First-principles data

Task: estimate the rev-vdW-DF2 result for Cu(dmap) adsorbed on Al-terminated θ-CuAl2(001) precovered with 10.9 O per nm² (1.83 nm² cell, dmap: 1-dimethylamino-2-propoxide) (remark: the surface itself rearranges; the layer rearranges into a lower form than its reference).
Answer: nearest-neighbour Cu_ads–Al_surf distance 2.44 Å, shortest Cu(adsorbate)–Cu(surface) bond length 2.54 Å, nearest-neighbour O_ads–Al_surf distance 1.75 Å, d(C–C) in the adsorbate 1.52 Å, length of the C–O bond in the adsorbed state 1.42 Å and length of the Cu–N bond in the adsorbed state 2.15 Å